1. monoclinic HfZrO4 (HZO) [Pc], La on the Zr site next to Y on the Hf site, atomically ordered alloy: DFT-r2SCAN (remark: the host may rearrange around La_Zr–Y_Hf(+1); the host may rearrange around La_Zr(+1)) binding energy of the complex (La_Zr⁺ + Y_Hf⁰ -> (La_Zr-Y_Hf)⁺, energy released on pairing) 0.38 eV
2. monoclinic hafnium oxide [P2_1/c], Zr on the Hf site next to Zr on the Hf site: PBE0 binding energy of the complex (Zr_Hf⁰ + Zr_Hf⁰ -> (Zr_Hf-Zr_Hf)⁰, energy released on pairing) 0.00 eV, binding energy of the complex (Zr_Hf⁻ + Zr_Hf⁰ -> (Zr_Hf-Zr_Hf)⁻, energy released on pairing) 0.11 eV
3. α-alumina, C on the Al site next to Ca on the Al site: DFT-HSE06 (remark: C_Al–Ca_Al(-4) has rearranged away from the named sites; the host may rearrange around C_Al–Ca_Al(-4); C_Al–Ca_Al(-4) may not be converged; the host may rearrange around C_Al(-3)) binding energy of the complex (C_Al³⁻ + Ca_Al⁻ -> (C_Al-Ca_Al)⁴⁻, energy released on pairing) -0.90 eV
4. wurtzite gallium nitride [P6_3mc], Be on the Ga site next to Cd on the Ga site: DFT-r2SCAN binding energy of the complex (Be_Ga⁻ + Cd_Ga⁰ -> (Be_Ga-Cd_Ga)⁻, energy released on pairing) 0.20 eV, binding energy of the complex (Be_Ga⁻ + Cd_Ga⁻ -> (Be_Ga-Cd_Ga)²⁻, energy released on pairing) -0.37 eV
5. rutile tin dioxide, Al on the Sn site next to Ta on the Sn site: DFT-r2SCAN binding energy of the complex (Al_Sn⁻ + Ta_Sn⁺ -> (Al_Sn-Ta_Sn)⁰, energy released on pairing) 0.49 eV
6. α-quartz silica [P3_221], As on the Si site next to interstitial O: PBE0 (remark: the host may rearrange around As_Si–O_i(-3); As_Si–O_i(-3) may not be converged) binding energy of the complex (As_Si⁻ + O_i²⁻ -> (As_Si-O_i)³⁻, energy released on pairing) -0.95 eV
7. 2H-tungsten diselenide, Nb on the W site next to a missing W atom: DFT-r2SCAN binding energy of the complex (Nb_W⁻ + v_W⁰ -> (Nb_W-v_W)⁻, energy released on pairing) 0.22 eV, binding energy of the complex (Nb_W⁻ + v_W⁻ -> (Nb_W-v_W)²⁻, energy released on pairing) -0.14 eV, binding energy of the complex (Nb_W⁻ + v_W²⁻ -> (Nb_W-v_W)³⁻, energy released on pairing) -0.49 eV
8. wurtzite ZnO [P63mc], Ag on Zn's site next to interstitial Li: DFT-r2SCAN binding energy of the complex (Ag_Zn⁰ + Li_i⁺ -> (Ag_Zn-Li_i)⁺, energy released on pairing) 0.36 eV, binding energy of the complex (Ag_Zn⁻ + Li_i⁺ -> (Ag_Zn-Li_i)⁰, energy released on pairing) 0.83 eV
9. h-boron nitride, Al on the B site next to N on the B site: PBE0 (remark: some electrons of Al_B–N_B(-2) may be the host's own; the host may rearrange around Al_B–N_B(-2); some electrons of Al_B(-2) may be the host's own) binding energy of the complex (Al_B²⁻ + N_B⁰ -> (Al_B-N_B)²⁻, energy released on pairing) 0.86 eV
10. monoclinic zirconia, Cl on the O site next to a F interstitial defect: DFT-r2SCAN (remark: F_i(+1) can rearrange into a lower defect; F_i can rearrange into a lower defect) binding energy of the complex (Cl_O⁺ + F_i⁺ -> (Cl_O-F_i)²⁺, energy released on pairing) 1.52 eV
11. beta-gallium oxide, F on the O site next to N on the O site: DFT-r2SCAN (remark: F_O–N_O(+4) may not be converged) binding energy of the complex (F_O⁺ + N_O³⁺ -> (F_O-N_O)⁴⁺, energy released on pairing) -1.15 eV
12. hexagonal lanthanum oxide [P-3m1], Si on the La site next to a H interstitial defect: DFT-r2SCAN binding energy of the complex (Si_La⁺ + H_i⁺ -> (Si_La-H_i)²⁺, energy released on pairing) 0.81 eV, binding energy of the complex (Si_La⁺ + H_i⁻ -> (Si_La-H_i)⁰, energy released on pairing) 0.38 eV, binding energy of the complex (Si_La⁻ + H_i⁻ -> (Si_La-H_i)²⁻, energy released on pairing) 0.24 eV
13. diamond-cubic germanium [Fd-3m], Al substitutional next to a B substitutional: DFT-HSE06 binding energy of the complex (Al_Ge⁻ + B_Ge⁻ -> (Al_Ge-B_Ge)²⁻, energy released on pairing) -0.23 eV
14. 2H-aluminum nitride, B on the Al site next to Y on the Al site: DFT-r2SCAN binding energy of the complex (B_Al⁺ + Y_Al⁰ -> (B_Al-Y_Al)⁺, energy released on pairing) 0.79 eV, binding energy of the complex (B_Al⁰ + Y_Al⁰ -> (B_Al-Y_Al)⁰, energy released on pairing) 0.45 eV
15. diamond cubic Si [Fd-3m], B on Si's site next to interstitial Co: DFT-HSE06 binding energy of the complex (Fermi energy at the valence band edge, energy released on pairing) 0.45 eV, binding energy of the complex (Fermi energy at mid-gap, energy released on pairing) 0.45 eV, binding energy of the complex (Fermi energy at the conduction band edge, energy released on pairing) 0.40 eV, binding energy of the complex (neutral defects, energy released on pairing) 1.54 eV
16. rutile titanium dioxide [P4_2/mnm], Ga on the Ti site next to Mg on the Ti site: DFT-r2SCAN (remark: sensitive to the host's soft mode) binding energy of the complex (Ga_Ti⁻ + Mg_Ti²⁻ -> (Ga_Ti-Mg_Ti)³⁻, energy released on pairing) 0.04 eV